First-principles data

reaction Ir(EtCp)(chd)* → Ir(chd)* + (EtCp)* on Ir(211) precovered with 1.6 (EtCp) per nm², 1.82 nm² cell, chd: 1,3-cyclohexadiene by rev-vdW-DF2 (remark: this method missed its lab check on clean surfaces' barriers; the barrier may be far too high, as the path may not begin at the reactant's lowest pose) -> energy of the transition state relative to the gas-phase reactant -2.22 eV
Mo((CH₃)₃CN)2(N(CH₃)₂)2* → Mo(CH₃C(CH₂)(CH₃)N)((CH₃)₃CN)(N(CH₃)₂)2* + H* on Mo(321) with 5.4 CH₃/nm² preadsorbed, lateral cell area: 1.67 nm² by optB88-vdW//rev-vdW-DF2 (remark: the same calculation in rev-vdW-DF2 missed its lab check on clean surfaces' barriers; the layer rearranges into a higher form than its reference, and a lower one may exist; the search may have missed a lower arrangement of the layer) -> energy of the transition state relative to the gas-phase reactant -1.16 eV, energy of the transition state less that on the clean surface, both relative to the gas 2.89 eV
the reaction Ru(Me-amd)2(CO)2* → Ru(CH3NC(CH3)NCH2)(Me-amd)(CO)2* + H* on Ru(10-15) precovered with 5.9 CO per nm², 1.69 nm² cell, Me-amd: N,N'-dimethylacetamidinate by optB88-vdW//rev-vdW-DF2 (remark: the same calculation in rev-vdW-DF2 missed its lab check on clean surfaces' barriers; any barrier to entering the layer is left out) -> energy of the transition state relative to the gas-phase reactant -4.09 eV